Calculated properties

The O-S pair (interstitial O and S on Cu's site) in Cu (Fm-3m) (108-site supercell, 2.64 Å apart, sharing no host neighbours, O beside 5 Cu) was studied in DFT-r2SCAN, where its change in total relaxation volume on association of the two defects equals 1.9 Å^3, its largest displacement among the host lattice atoms equals 0.29 Å, its O Bader charge equals -1.11 e, its minimum O-Cu distance equals 1.90 Å, its S Bader charge equals -0.70 e and its minimum S-Cu distance equals 2.25 Å.